Calculated properties

AuCN in P6mm | rev-vdW-DF2 (remark: doubtful) | hole conductivity effective mass (directional harmonic mean) 0.521 mₑ
GdSiO in C2/m, no. 12 | DFT (r2SCAN) | hole conductivity effective mass (directional harmonic mean) 0.855 mₑ | Voigt–Reuss–Hill shear modulus 67.15 GPa | E_VRH 167.1 GPa | maximum site-projected spin moment 6.839 μ_B | Poisson's ratio (Voigt–Reuss–Hill average) 0.244 | longitudinal acoustic velocity (polycrystalline average) 5.633 km/s
Cs4Ca4AsPSb2 in Aem2 | DFT (r2SCAN) | hole conductivity effective mass (directional harmonic mean) 2.719 mₑ
TaK3SeTe3 in R3m, no. 160, -0.5% [0001] uniaxial strain | DFT (PBEsol) | hole conductivity effective mass (directional harmonic mean) 0.644 mₑ | strain energy 0.065 meV atom⁻¹ | tension-positive uniaxial stress -0.105 GPa
TaAlCa2O6 in Fm-3m, no. 225, same cell size and shape as Sr2AlTaO6 | hybrid DFT (HSE06) (remark: doubtful) | hole conductivity effective mass (directional harmonic mean) 1.133 mₑ
Cu2TlCsBr4 in I222, no. 23 | DFT (PBEsol) | hole conductivity effective mass (directional harmonic mean) 2.371 mₑ
Ga2BaP2O7 in R32, no. 155 | vdW-DF-cx (remark: doubtful: the cell's symmetry or starting geometry may have kept it from a lower structure) | hole conductivity effective mass (directional harmonic mean) 1.062 mₑ
MgSrS2 in Pmmn, no. 59 | TASK | hole conductivity effective mass (directional harmonic mean) 0.791 mₑ
Pb2HfMgO6 in F-43m, no. 216 | DFT (PBEsol) (remark: doubtful) | hole conductivity effective mass (directional harmonic mean) 1.627 mₑ
SiC in P3m1 | MVS | hole conductivity effective mass (directional harmonic mean) 0.553 mₑ | median energy of optical transitions 8.403 eV [experiment: SiC (phase not stated): hole mass = 1 m_e (mean value)]
ULi4O5 in I4/m, no. 87 | DFT-LDA (remark: doubtful) | hole conductivity effective mass (directional harmonic mean) 4.638 mₑ
GaInSc2O6 in R3, no. 146 | DFT (r2SCAN) (remark: doubtful) | hole conductivity effective mass (directional harmonic mean) 2.228 mₑ
Hf3SnPb2O9 in Cmmm, no. 65 | DFT (r2SCAN) | hole conductivity effective mass (directional harmonic mean) 0.567 mₑ
C7H4F2Se in P21/m, no. 11, 0.5 GPa | rVV10 | hole conductivity effective mass (directional harmonic mean) 5.366 mₑ
Ga2O3 in Pnma, no. 62 | rev-vdW-DF2 | hole conductivity effective mass (directional harmonic mean) 2.941 mₑ
Nb9AsO25 in P4/n, no. 85, +1.5% [110] uniaxial strain | DFT (r2SCAN) | hole conductivity effective mass (directional harmonic mean) 3.335 mₑ | strain energy 2.011 meV atom⁻¹ | tension-positive uniaxial stress 3.138 GPa